Simulation summary

1. monoclinic hafnium dioxide in P2₁/c, Nb incorporated on the Hf sublattice complexed with Ba incorporated on the Hf sublattice, charge -2, spin 1/2, about C1 symmetry, nucleus: Hf with 7 O at 2.05 to 2.23 Å, 3.37 Å from the atom with the most spin: DD-PBE0 on HSE06 geometries (remark: hardly checked against measurements for such a metal; the isotropic part lacks core polarization) ¹⁷⁷Hf Fermi contact hyperfine interaction 16.2 MHz, dipolar ¹⁷⁷Hf hyperfine coupling constant T (A∥ = a_iso + 2T) 0.35 MHz
2. ordered Hf₀.₅Zr₀.₅O₂ in Pc, O monovacancy complexed with Si incorporated on the Hf sublattice, polar orthorhombic phase, Hf and Zr in alternate (001) planes, charge -1, spin 1/2, on the O site with 2 Hf and 1 Zr at a mean 2.11 Å, about C1 symmetry, nucleus: Hf with 6 O at 2.01 to 2.28 Å, 3.29 Å from the atom with the most spin: HSE06 (remark: the isotropic part lacks core polarization) ¹⁷⁷Hf Fermi contact hyperfine interaction 25.0 MHz, dipolar ¹⁷⁷Hf hyperfine coupling constant T (A∥ = a_iso + 2T) 3.00 MHz